Calculations on the aqueous conversion of [Cu(N2H4)(H2O)5]²⁺ (octahedral, doublet, ligand bound by 1 amine N) to [Cu(N2H4)(H2O)3]²⁺ (square planar, doublet, ligand bound by 1 amine N) (balanced by liquid water; ligand, in any protonation state: hydrazine) with ωB97M-V/SMD//B3LYP-D4 with no outer waters (remark: not checked against measurements) yield a standard Gibbs free energy change at 25 °C of 22.2 kJ/mol.

Calculations on a Ga dangling bond (backed by three N) near the interface of Si3N4 on the polar faces of Al0.25Ga0.75N (0.6 Å into the Al0.25Ga0.75N from interface 1, the metal face, (0001), of Al0.25Ga0.75N against Si3N4) with HISS (remark: one site in one model; a metastable level in HSE06; the same calculation in HSE06 failed its lab check on Si and SiC) yield a Fermi level position above the Al₀.₂₅Ga₀.₇₅N VBM where the stable charge state changes between +1 and 0 of 3.38 eV.

Calculations on the reaction O-H* + Zr(NMe2)4 → O-Zr(NMe2)3* + HNMe2 (Zr(NMe2)4 = tetrakis(dimethylamido)zirconium) on Cu₂O(100) surface bearing 5.6 bridging OH groups per nm², representing the native oxide of copper (1.43 nm² cell, gas at 10 Pa) with transition-state theory on rev-vdW-DF2//r²SCAN+rVV10 (remark: this method missed its lab check on sticking probabilities; a higher saddle may lie on the way; an upper limit; includes a rearrangement of the surface; no saddle was found) yield a log10 of the site-normalized net reaction rate in s⁻¹ at 150 °C, with competing channels neglected of 4.2, a log10 of the site-normalized net reaction rate in s⁻¹ at 250 °C, with competing channels neglected of 4.1, a log10 of the site-normalized net reaction rate in s⁻¹ at 350 °C, with competing channels neglected of 4.1 and a log10 of the site-normalized net reaction rate in s⁻¹ at 450 °C, with competing channels neglected of 4.1.

Calculations on an O atom (bonded to 3 Ga; 3.50 Å from the defect) at an O vacancy (charge +2; the missing O was bonded to 2 Ga and 1 Zn; nearest metals Zn at 2.2 Å, Ga at 2.3 Å, Ga at 2.6 Å, Zn at 3.3 Å and Zn at 3.5 Å) in amorphous phase of In-Ga-Zn-O with 1:2:1 cation stoichiometry with r2SCAN (remark: such values missed their lab check; a learned potential made the glass) yield a NQCC C_Q for ¹⁷O of 6.05 MHz and an electric field gradient asymmetry parameter of 0.13.